DFT results

Formula & System & Theory & Remark & E$_m$ for migration 10 Å away from the lowest-energy site [eV] \\
\hline
Ba_i in CDO (SiCOH), CH3/Si = 2/3 & charge +2, mean over cells & PBEsol on r2SCAN geometries & not checked against measurements; the glass is a bond-switching model; a saddle is unconfirmed & 1.71 \\
an extra Ru atom in organosilicate glass (SiCOH) with one methyl group to three Si & charge 0, mean over cells & r2SCAN+rVV10 on r2SCAN geometries & not checked against measurements; the glass is a bond-switching model; a saddle is unconfirmed; a lower path may be missing & 2.32 \\
extra Mo atom in phosphosilicate glass with one P to eight Si & charge 0, mean over cells & HSE06 on r2SCAN geometries & not checked against measurements; the glass is a bond-switching model; a lower path may be missing; an electronic state is unsure; a saddle is unconfirmed & 3.67 \\
interstitial Na in porous organosilicate glass (SiCOH) (methyl:Si ratio 2:3) & charge +1, mean over cells & HSE06 on r2SCAN geometries & not checked against measurements; the glass is a bond-switching model; a saddle is unconfirmed & 0.61 \\
amorphous As$_2$Se$_3$ with one added Au atom & charge +1, mean over cells & PBEsol on r2SCAN geometries & the same calculation in r2SCAN missed its lab check; a learned potential made the glass; the guest binds to a flaw of the glass in some cells & 0.69 \\
an extra Cu atom in hydrogenated amorphous carbon (a-C:H) with 36% H & charge 0, mean over cells & PBEsol on r2SCAN geometries & not checked against measurements; the glass is a bond-switching model & 2.01 \\
an extra Co atom in amorphous SiOCN with 11% H & charge 0, mean over cells & r2SCAN meta-GGA & not checked against measurements; the glass is a bond-switching model; a lower path may be missing & 2.42 \\
extra Na atom in hydrogenated amorphous silicon carbide (SiC:H) with 42% H & charge +1, mean over cells & HSE06 on r2SCAN geometries & not checked against measurements; the glass is a bond-switching model & 0.73 \\
Sb-atom interstitial in amorphous SiCN:H film material with hydrogen concentration of 39 at.% & charge 0, mean over cells & PBEsol on r2SCAN geometries & not checked against measurements; the glass is a bond-switching model & 2.50 \\
normal-density amorphous SiO$_2$ prepared by bond switching with a single Al interstitial & charge +1, mean over cells & r2SCAN meta-GGA & not checked against measurements; the glass is a bond-switching model; a lower path may be missing & 2.01 \\
amorphous Al$_2$SiO$_5$ with one added Cu atom & charge +1, mean over cells & PBEsol on r2SCAN geometries & not checked against measurements; a learned potential made the glass & 1.32 \\
Mg-atom interstitial in amorphous SiCN:H film material with hydrogen concentration of 39 at.% & charge 0, mean over cells & PBEsol on r2SCAN geometries & not checked against measurements; the glass is a bond-switching model; a lower path may be missing & 2.42 \\
amorphous Si$_3$N$_4$ with one added Ni atom & charge 0, mean over cells & r2SCAN+rVV10 on r2SCAN geometries & not checked against measurements; a learned potential made the glass; charge or spin leaves the guest in some cells; the guest binds to a flaw of the glass in some cells & 2.51 \\
amorphous InGaZnO$_4$ with one added Tl atom & charge +1, mean over cells & r2SCAN meta-GGA & not checked against measurements; a learned potential made the glass; charge or spin leaves the guest in some cells; a lower path may be missing & 2.62 \\
interstitial In in porous organosilicate glass (SiCOH) (methyl:Si ratio 2:3) & charge +1, mean over cells & PBEsol on r2SCAN geometries & not checked against measurements; the glass is a bond-switching model & 0.41 \\
amorphous Y$_2$O$_3$ with one added Al atom & charge +1, mean over cells & HSE06 on r2SCAN geometries & not checked against measurements; a learned potential made the glass; charge or spin leaves the guest in some cells; a saddle is unconfirmed; a lower path may be missing & 3.50 \\